Simulation summary

Task: estimate the DFT (r2SCAN) result for Fe$_{4}$PtNi in Cmmm.
Answer: volume per atom 12.4 Å³ per atom

Task: estimate the r²SCAN+rVV10 result for L12 Ni$_{3}$In (+1% uniaxial strain along [110]).
Answer: volume per atom 12.6 Å³ per atom

Q: What does DFT (r2SCAN) give for Co$_{4}$Ti$_{3}$Ni in Im$\bar{3}$m?
A: The magnetic moment is 0.35 μB/atom.

Q: What does DFT (LDA) give for Pt$_{5}$Au in P4/mmm (+2.4% biaxial strain in the (001) plane) (remark: without LO-TO splitting)?
A: The highest optical phonon frequency at Γ is 199 cm⁻¹.

Q: What does MS1 give for Sr2MnO3 in Immm?
A: The magnetic moment is 0.54 μB/atom.

Task: estimate the DFT (r2SCAN) result for TiNbW2N4 in Pmm2.
Answer: λ 0.666 and electron mean free path (EMFP) at 300 K 3.488 nm

Task: estimate the PET-MAD-S 1.6 (machine-learned potential) result for RaInO$_{6}$I in P312 (remark: without LO-TO splitting).
Answer: highest optical phonon frequency at Γ 646 cm⁻¹

Q: What does SOGGA11 give for NbPt$_{2}$ in Immm (+1.6% biaxial strain in the (001) plane, other dimensions held)?
A: The computed energy band gap is 0.00 eV.

Task: estimate the vdW-DF-C09 result for BaPdSn in P6$_{3}$/mmc.
Answer: formation energy from the elements -0.69 eV atom⁻¹

Q: What does MS0 give for Ir$_{2}$ZnGa in Fm$\bar{3}$m?
A: The DOS within ~0.2 eV of E$_{F}$ is 0.236 states/eV per atom and the mean Fermi speed is 10.04 10⁵ m/s.

Q: What does DFT (r2SCAN) give for PdSnIn2 in Cmmm?
A: The DOS within ~0.2 eV of E$_{F}$ is 0.486 states/eV per atom and the mean Fermi speed is 7.991 10⁵ m/s.

Q: What does DFT (LDA) give for Ba$_{3}$Sr$_{3}$P$_{3}$ICl$_{2}$ in Cm (remark: doubtful)?
A: The directionally averaged hole effective mass (harmonic mean) is 2.071 mₑ.